With r2SCAN+rVV10, we obtain for RbMn2Cd2P3 [R3m, rhombohedral] a density of 4.64 g/cm³, an energy above competing phases of 59 meV/atom and a cohesive energy of 3.04 eV/atom.
With DFT (PBE), we obtain for Ba3Sb2 [P-3m1, trigonal] a density of 4.84 g/cm³ and a cohesive energy of 3.25 eV/atom.
With r2SCAN+rVV10, we obtain for NbO2F [Amm2, orthorhombic] a density of 3.89 g/cm³, an energy above competing phases of 108 meV/atom and a cohesive energy of 6.31 eV/atom. When NbO2F (Pm-3m) is measured, the density is 4 g/cm³.
With DFT (r2SCAN), we obtain for ordered NaIn0.5Ga0.5 [F-43m, cubic] a density of 4.32 g/cm³, a cohesive energy of 2.02 eV/atom and a states at Fermi level of 0.13 per eV per atom.